Simulation summary

At the HSE06 hybrid DFT level, the (0001) surface of Fe2Ga3 (P-3m1) (14.6 Å film) shows a density of states N(E) averaged over approximately E_F ± 0.2 eV of 0.308 states/eV per atom, a spin polarization P close to the Fermi level of -16.23 % and a maximum local spin moment of 3.015 μB.
At the GGA-PBEsol level, a (100)-oriented Pt₂CuGa surface (I4/mmm, No. 139) (slab thickness = 9.9 Å) (remark: doubtful) shows a density of states N(E) averaged over approximately E_F ± 0.2 eV of 0.408 states/eV per atom.